Computed values

Q: What does PBEsol give for the band of the Si-H stretch of SiH bonded to two Cl and Si (one mode per cell) at the reacting site after the step SiH2Cl2(g) → SiHCl2* + H* (at two bonded surface atoms (bare Si and bare Si)) on otherwise H-covered Si(110) (1.3 nm² cell) (remark: not checked against measurements; the product may have lower forms; rough, from few k-points)?
A: The infrared intensity (per cell, summed over both in-plane directions) is 220 km/mol.